Calculated properties

At the HSE06 level, P(Al) in aluminium antimonide (space group F-43m) shows a r_min(P–Sb), charge state q = +2 of 2.63 Å, a magnitude of the P displacement from its lattice site for defect charge +2 of 0.03 Å, a r_min(P–Sb), charge state q = -1 of 2.58 Å and a magnitude of the P displacement from its lattice site for defect charge -1 of 1.37 Å.